Calculated properties

hexagonal Al3Nb2Rh (P6_3/mmc), neutral rhodium vacancy (VRh), 36 atoms per supercell / AM05 / electronic DOS in a window of about ±0.4 eV centered on the Fermi energy 0.633 states/eV per atom
orthorhombic Ge2SiTi5 (Fmmm), neutral germanium-on-titanium antisite defect (GeTi) (14-fold site), 32 atoms per supercell / r2SCAN / electronic DOS in a window of about ±0.4 eV centered on the Fermi energy 0.861 states/eV per atom
monoclinic AsNb7P7Ta (P2), neutral arsenic-on-niobium antisite defect (AsNb) (site 3 of 5), 32 atoms per supercell / r2SCAN / electronic DOS in a window of about ±0.4 eV centered on the Fermi energy 0.329 states/eV per atom
rhombohedral Ca2RuZn3 (R-3m), strontium at the calcium position (SrCa), sublattice concentration 1/8 / BEEF-vdW / electronic DOS in a window of about ±0.4 eV centered on the Fermi energy 0.553 states/eV per atom
orthorhombic GeHf2Si2TiZr3 (Amm2) / LDA / electronic DOS in a window of about ±0.4 eV centered on the Fermi energy 0.725 states/eV per atom
monoclinic BiSc4Se2 (P2_1/m), neutral scandium vacancy (VSc) (8-fold site), 28 atoms per supercell / r2SCAN / electronic DOS in a window of about ±0.4 eV centered on the Fermi energy 0.672 states/eV per atom
tetragonal Hf2PdSi2 (P4/mbm), zirconium at the hafnium position (ZrHf), sublattice concentration 1/12 / PBEsol / electronic DOS in a window of about ±0.4 eV centered on the Fermi energy 0.353 states/eV per atom
hexagonal zirconium(II) oxide, ruthenium at the zirconium position (RuZr) (6-fold site), sublattice concentration 1/18 / PBEsol / electronic DOS in a window of about ±0.4 eV centered on the Fermi energy 0.212 states/eV per atom